Computed values

r2SCAN predicts that a-InGaZnO (In:Ga:Zn = 2:1:2) with one O atom replaced by F (charge -1, as a fluoride ion, with two electrons trapped near it, with F bonded to Zn at 2.01 Å, In at 2.16 Å, In at 2.37 Å) (remark: a learned potential made the glass; in a larger cell the conduction band may take its electrons) has a highest defect-mode frequency in the harmonic, fixed-host approximation of 373 1/cm and a Bader charge on that F atom of -0.82 e.